r2SCAN+rVV10 with HSE06 band edges run on HfS2 on WSSe finished: electron barrier from the lower sheet into the upper = -1.52 eV
r2SCAN+rVV10 run on trigonal ZrSe2(0001)/orthorhombic Ca2SnO4(010) junction finished: work of separation = 0.492 J/m², shortest distance across = 2.76 Å, interface dipole = 1.25 eV
r2SCAN+rVV10 with HSE06 band edges run on Fm-3m Ca(100) on P4/nmm WO3(001) (remark: this method failed a lab check: a barrier's change between two metals on one substrate) finished: electron barrier = -0.920 eV, hole barrier = 2.58 eV
r2SCAN+rVV10 run on hexagonal MoTe2(0001)/trigonal La2O2S(0001) junction finished: work of separation = 0.365 J/m², shortest distance across = 3.25 Å, interface dipole = 0.116 eV
r2SCAN+rVV10 with HSE06 band edges run on Fm-3m RbBr(110) on R-3c Al2O3(01-12) finished: valence offset (film less substrate) = 0.701 eV, conduction offset (film less substrate) = -2.13 eV
r2SCAN+rVV10 run on Pmmn RuB2(110) on F-43m ZnS(100) (remark: this method failed a lab check: work of separation) finished: work of separation = 1.51 J/m²
r2SCAN+rVV10 with HSE06 band edges run on hexagonal BeO(10-10)/orthorhombic PdP2O6(210) finished: valence offset (film less substrate) = -0.165 eV, conduction offset (film less substrate) = 5.48 eV
r2SCAN+rVV10 run on zinc-blende AlSb(100)/loellingite FeAs2(101) junction finished: work of separation = 2.06 J/m², shortest distance across = 2.46 Å, interface dipole = 0.496 eV